Computed values

cubic Be4S3O in No. 215 by HSE06 → computed smallest direct gap 3.522 eV